compound  space group  system  theory  remark  result
AlPt  P2_13  free-standing 0.42 nm diameter [111] nanowire, 8 atoms per repeat, as Al4Pt4  r²SCAN  not checked against measurements; partly reconstructed from the ideal cut  energy ΔE above the bulk crystalline phase (T = 0 K) 1.793 eV/atom; surface excess energy based on nominal area at 0 K 2.07 J/m2
gaseous GeMe3(NEtMe)  -  name: (ethylmethylamino)trimethylgermane  B2GP-PLYP-D3(BJ)//ωB97X-D3(BJ)  not checked against measurements  vertical IE 7.64 eV; AIE 7.12 eV
amorphous silicon oxyfluoride (SiOF) whose F atomic fraction is 7% (represented by Si36F8O68)  -  reaction Si-F + NH3 → Si-NH2 + HF of one molecule with one Si-F bond, at one 1.58 Å bond picked for a low transition state, with the attacked Si bonded to F at 1.58, O at 1.60, O at 1.61 and O at 1.62 Å, and the leaving F to Si at 1.58 Å, the 2nd of 2 such  rev-vdW-DF2 on r2SCAN+rVV10 geometries  the same calculation in r2SCAN+rVV10 missed its lab check on reaction energies; the glass is a bond-switching model  overall reaction energy from the separated molecule and glass to the reacted glass and gaseous by-product (negative if exothermic) 0.66 eV
bixbyite In2O3  -  substitutional Os impurity at the In site, in its lowest form at each charge  DD-r2SCAN  the supercell may bias an open shell's anisotropy; not checked against measurements  biaxial strain coefficient of the defect formation energy ((001) plane, tensile positive), lowest value over all orientations, charge state +3, Fermi energy at the valence-band edge -19 meV/%; (dE_f/dε_∥)_max over orientations, (001) biaxial strain, tension positive, q = +3, EF = E_VBM 9 meV/%; strain derivative of the defect formation energy for uniaxial stress along [110] (tensile strain positive), charge state +3, EF at the VBM, minimum over defect orientations -17 meV/%; formation energy change per unit tensile strain under [110] uniaxial stress, highest value over orientations, q = +3, EF at the valence band maximum 4 meV/%